Crystal & System & Theory & Remark & Binding energy E_b of the hafnium 4f7/2 level with respect to the vacuum level of the surface without adsorbates (calibrated to one measured line) [eV] \\
\hline
monoclinic HfO2(001) after amination, with bridge-bonded NH2 at 3.8 nm⁻² and bridge-bonded OH at 3.8 nm⁻² & surface Hf atom (bonded to 6 O and N, and to F of the adsorbate; 1.4 Å below the adsorbate-free surface's top heavy atom) beside reacted XeF2 (split into Xe (with no bond to the surface) and 2 × F (on Hf)), adsorbate coverage of 0.95 per nm² & HSE06 ΔSCF on r2SCAN+rVV10 geometries & its lab check passed, but had no case like this; the surface is metastable, as it has a lower form; its calibration, in a metal, may not carry over; other products may be lower; less sure for a transition metal in a compound & 21.00 \\